DFT results

Formula & Space group & Case & Method & Mean atomic volume [Å3/atom] \\
\hline
cubic magnesium platinum arsenide Mg3Pt3As4 & No. 215 & - & PET-OMat-S (machine-learned potential) & 21.6 \\
trigonal lithium platinum carbide Li2PtC2 & No. 164 & -0.5% [11-20] uniaxial strain & r2SCAN & 13.3 \\
Mn2FeNi & P4/mmm & - & MACE-MPA-0 (machine-learned potential) & 12.0 \\
rhombohedral ordered Ca0.5Ba0.5S & No. 166 & - & PBEsol & 26.9 \\
Sn2GePb5 & Pmm2 & - & PBE & 39.6 \\
rhombohedral ordered CdSe0.5Te0.5 & No. 160 & +2.4% biaxial strain parallel to (0001) & PBE & 33.9 \\
trigonal ordered In0.5Ga0.5Se & No. 164 & - & PET-OMAD-S+D3(BJ) (machine-learned potential) & 25.2 \\
tetragonal Cu2CaGeTe4 & No. 121 & at a pressure of 4 GPa & PBEsol & 24.2 \\
rhombohedral Mg-Cu-Au compound Mg2Cu3Au & No. 166 & - & PBE & 15.9 \\
NaSr2CBr & P4mm & +1.5% uniaxial strain along [100] & PBE & 30.8 \\
monoclinic gallium aluminum nitride Ga5AlN6 & No. 8 & -3.6% [010] uniaxial strain & SevenNet-l3i5 (machine-learned potential) & 11.3 \\
cubic titanium cobalt germanide Ti4Co7Ge6 & No. 229 & - & PET-OMat-S (machine-learned potential) & 13.2 \\
orthorhombic CuGaSSe & No. 24 & - & PET-OMAD-S (machine-learned potential) & 19.8 \\
hexagonal WSSe & No. 187 & -3% biaxial strain parallel to (0001) & vdW-DF-cx & 18.1 \\
Sn3C2Ge & P3m1 & - & LDA & 18.6 \\
Ba2MnNiO6 & P4/mmm & -1% uniaxial strain along [110] & PET-OMat-S (machine-learned potential) & 13.1 \\